At the r2SCAN level, cubic CaY6O6N2 [Fm-3m, no. 225] shows a least plasma energy over polarisations of 4.34 eV, a ratio of the second-greatest to the greatest of the three principal plasma energies of 1, a share of sunlight that a flat surface absorbs of 49 %, a transmittance of daylight through a film 10 nm thick of 90 %, a plasmonic quality −ε1/ε2 at 633 nm of 0.78 and a reflectance at 633 nm of 43 %.
According to r2SCAN, tetragonal Li3MgHf8Zr4N16 [P4/mmm, no. 123] has a least plasma energy over polarisations of 2.86 eV, a ratio of the second-greatest to the greatest of the three principal plasma energies of 1, a share of sunlight that a flat surface absorbs of 46 %, a transmittance of daylight through a film 10 nm thick of 80 %, a plasmonic quality −ε1/ε2 at 633 nm of 0.00 and a reflectance at 633 nm of 42 %.